Computed values

- Mg2ZnCdSn4O12 [Pm]: DFT (PBE) (remark: doubtful) directionally averaged hole effective mass (harmonic mean) 3.323 m_e